We ran MS2 on rhombohedral AgCuCl$_{2}$ (space group R3m, no. 160) and found that its m$_{e}$* is 0.23 m_e. When tetragonal Hf$_{2}$SnSiO$_{8}$ (space group I$\bar{4}$m2, no. 119) is calculated with DFT (PBE), the m$_{e}$* is 0.60 m_e. When orthorhombic Cd$_{3}$ZnTe$_{2}$Se$_{2}$ (space group Cmm2, no. 35) ((010) biaxial strain, ε = +1%) is calculated with DFT (PBE), the m$_{e}$* is 0.05 m_e. We ran DFT (PBEsol) on rhombohedral ScInO$_{3}$ (space group R32, no. 155) and found that its m$_{e}$* is 0.34 m_e. When monoclinic ordered Ga$_{0.75}$Al$_{0.25}$N (space group Pm, no. 6) is calculated with optB86b-vdW, the m$_{e}$* is 0.21 m_e. We ran DFT-LDA on InGaAlAs3 (space group Cm) and found that its m$_{e}$* is 0.04 m_e. When ScSi2TaO8 (space group I-4m2) is calculated with DFT-LDA, the m$_{e}$* is 1.58 m_e. We ran revPBE+D3(BJ) on monoclinic ordered Sn$_{0.25}$Si$_{0.75}$O$_{2}$ (space group C2, no. 5) ((001) biaxial strain, ε = -3.6%) and found that its m$_{e}$* is 0.77 m_e.